Simulation summary

PBEsol gives the (100) surface of TbNi2Si2 (I4/mmm) (5.9 Å film) an electronic DOS in a window of about ±0.2 eV centered on the Fermi energy of 1.835 states/eV per atom, a near-EF spin polarization of -70.11 % and a maximum local spin moment of 5.914 μ_B.
PBEsol gives a (100) slab of Pd₂Si₂Y (about 8 Å thick) (remark: doubtful) an electronic DOS in a window of about ±0.2 eV centered on the Fermi energy of 0.583 states/eV per atom.
GAM predicts that a (110) film of MgSc3Pd2 (about 12 Å thick, with Li for the outermost Mg) has an electronic DOS in a window of about ±0.2 eV centered on the Fermi energy of 1.080 states/eV per atom.
r2SCAN predicts that the (0001) surface of Au2CuZn4 (R-3m) (20.4 Å film) has an electronic DOS in a window of about ±0.2 eV centered on the Fermi energy of 0.249 states/eV per atom.
HSE06 predicts that Ti4InGeC2 (P-6m2) has an electronic DOS in a window of about ±0.2 eV centered on the Fermi energy of 0.320 states/eV per atom.
r²SCAN+SOC gives tetragonal Ge₂MoTi₂(101) surface (P4/mbm) (12.3 Å film) an electronic DOS in a window of about ±0.2 eV centered on the Fermi energy of 0.587 states/eV per atom.
BEEF-vdW predicts that tetragonal Co₅CuGa₄ (P4/mmm) has an electronic DOS in a window of about ±0.2 eV centered on the Fermi energy of 0.715 states/eV per atom, a near-EF spin polarization of -47.26 % and a maximum local spin moment of 0.660 μ_B.
LDA gives tetragonal Au₂Sn(001) surface (I4/mmm) (12.7 Å film) an electronic DOS in a window of about ±0.2 eV centered on the Fermi energy of 0.368 states/eV per atom.